Ge6Se5 in #12 was studied in HSE06, where its calculated bandgap energy equals 0.0 eV.

Mg4GaSn5 in #123 (uniaxially strained by +1% along [110]) was studied in r²SCAN, where its a equals 3.339 Å, its c equals 20.99 Å, its density equals 5.397 g cm⁻³, its nearest-neighbor distance averaged over all atoms equals 3.141 Å, its minimum first-shell distance around Ga equals 3.138 Å and its distance from gallium to the furthest atom in its first coordination sphere equals 3.339 Å.